First-principles data

compound  space group  system  method  remark  result
zirconium cobalt nickel germanide Zr2CoNiGe2  Pmc2_1, no. 26  -  DFT (PBEsol)  -  density of states within about 0.4 eV of the Fermi level 0.683 states/eV per atom
FeIr7  I4/mmm  Co substituting for Fe, 1 in 4  HSE06 hybrid DFT  -  density of states within about 0.4 eV of the Fermi level 0.579 states/eV per atom; spin polarisation near the Fermi level -0.60 %; net spin moment of the cell 1.754 μB; largest spin moment on one atom 3.733 μB
yttrium hafnium nitride YHf5N6  C2/m, no. 12  Va(Hf)^× defect (site 2 of 3), 36-atom simulation cell  HSE06 hybrid DFT  -  density of states within about 0.4 eV of the Fermi level 0.188 states/eV per atom
chromium cobalt arsenide CrCo5As  P4/mmm, no. 123  Cr(As)^× defect, 28-atom simulation cell  r2SCAN meta-GGA  doubtful  density of states within about 0.4 eV of the Fermi level 0.946 states/eV per atom; spin polarisation near the Fermi level -64.83 %; net spin moment of the cell 11.68 μB; largest spin moment on one atom 2.422 μB
intermetallic Sc3In2Al  P4/mmm, no. 123  Va(Al)^× defect, 24-atom simulation cell  DFT (PBEsol)  -  density of states within about 0.4 eV of the Fermi level 0.881 states/eV per atom
ZrI2Cl  Amm2, no. 38  I(Cl)^× defect, 32-atom simulation cell  rVV10  -  density of states within about 0.4 eV of the Fermi level 0.596 states/eV per atom
intermetallic Ca3NiGa3  P-1, no. 2  Zr(Ca) defect (next to 6 Ga and 2 Ni), 1 of 12 replaced  EV93  -  density of states within about 0.4 eV of the Fermi level 0.650 states/eV per atom
titanium niobium gallium carbide TiNbGaC  P-6m2, no. 187  -  HSE06 hybrid DFT  -  density of states within about 0.4 eV of the Fermi level 0.238 states/eV per atom
barium silver nitride Ba6AgN  R-3, no. 148  -  GAM  -  density of states within about 0.4 eV of the Fermi level 1.133 states/eV per atom
intermetallic IrPd5  P-6m2, no. 187  Ag(Pd) defect (site 2 of 3), 1 of 45 replaced  r2SCAN meta-GGA  -  density of states within about 0.4 eV of the Fermi level 1.647 states/eV per atom
Ta3Ti3GeSi2  P-62m, no. 189  -  LDA (VWN)  -  density of states within about 0.4 eV of the Fermi level 0.781 states/eV per atom
Ag2TcI6  R-3  Bi substituting for Tc, 1 in 4  r2SCAN meta-GGA  -  density of states within about 0.4 eV of the Fermi level 0.791 states/eV per atom
Ge2SiC  R3m, no. 160  Va(Ge)^× defect (4-fold site), 28-atom simulation cell  DFT-LDA  doubtful: the average over energy may be far from the value at the Fermi level itself, and can even change the other way  density of states within about 0.4 eV of the Fermi level 0.134 states/eV per atom
intermetallic Sr3Zn8Ga3  P-1, no. 2  -  MGGAC  -  density of states within about 0.4 eV of the Fermi level 0.378 states/eV per atom
Ti5P3  P63/mcm  neutral P interstitial, 32-atom cell  HSE06 hybrid DFT  -  density of states within about 0.4 eV of the Fermi level 0.506 states/eV per atom
sodium ruthenium bismuth oxide NaRuBi2O6  R3, no. 146  Na(i)^× defect, 30-atom simulation cell  DFT (PBEsol)  -  density of states within about 0.4 eV of the Fermi level 0.494 states/eV per atom
intermetallic Mn2Fe3Pd3Ni2  P4mm, no. 99  -  vdW-DF-cx  not the ground state  density of states within about 0.4 eV of the Fermi level 0.892 states/eV per atom; spin polarisation near the Fermi level -49.78 %; largest spin moment on one atom 3.757 μB
Cu3AsS2Se2  C2  -  DFT (PBEsol)  -  density of states within about 0.4 eV of the Fermi level 0.343 states/eV per atom
V3BC  Cmcm, no. 63  -  HSE06 hybrid DFT  -  density of states within about 0.4 eV of the Fermi level 0.263 states/eV per atom
lead tin mercury telluride Pb3Sn2HgTe6  Pm, no. 6  P(Te) defect (next to 5 Pb and 1 Sn), 1 of 12 replaced  r²SCAN+SOC  doubtful: the cells may differ in a second way, such as a distortion that only some of them made, so their differences needn't come from the stated change  density of states within about 0.4 eV of the Fermi level 0.297 states/eV per atom
palladium copper silver antimonide Pd6CuAg3Sb2  Cm, no. 8  -  HSE06 hybrid DFT  doubtful: it relaxed to a cell whose proportions differ from the given one's by over 8%  density of states within about 0.4 eV of the Fermi level 0.322 states/eV per atom
magnesium tin indium selenide MgSnIn4Se8  R3m, no. 160  Va(In)^× defect (4-fold site), 28-atom simulation cell  TM  -  density of states within about 0.4 eV of the Fermi level 0.103 states/eV per atom
Ti2Fe3Ge2  R3m  Os substituting for Fe (site 2 of 3), 1 in 12  DFT (PBEsol)  -  density of states within about 0.4 eV of the Fermi level 0.852 states/eV per atom; spin polarisation near the Fermi level -37.76 %; net spin moment of the cell 5.742 μB; largest spin moment on one atom 1.291 μB
intermetallic Fe5CoPd4  Pmmm, no. 47  -  r²SCAN+rVV10  -  density of states within about 0.4 eV of the Fermi level 0.724 states/eV per atom; spin polarisation near the Fermi level -65.87 %; largest spin moment on one atom 3.318 μB